Simulation summary

| crystal | system | method | remark | result |
|---|---|---|---|---|
| GaAs | As-Ga pair (AsGa–GaAs), charge -1, spin 1/2, about C3v symmetry, nucleus: Ga with 4 As at 2.45 to 2.46 Å, 6.11 Å from the atom with the most spin, mean of 6 alike | r2SCAN on HSE06 geometries | this charge is never the stable one; the isotropic part lacks core polarization; in a test radical the isotropic part was over 25% off the all-electron value | ⁶⁹Ga isotropic hyperfine coupling 73.4 MHz; b(⁶⁹Ga) (axial hf term, A∥ = a + 2b) 1.81 MHz |
| wurtzite Zn0.67Mg0.33O containing 4.17 at.% calcium relative to total cations | stress-free, one quasi-random Zn30Mg16Ca2O48 cell, lowest unconstrained path found for polarization reversal in 48 formula units | DFT (r2SCAN) | not checked against measurements; its saddle is one of uniform reversal | barrier height for polarization switching 53.7 meV per formula unit |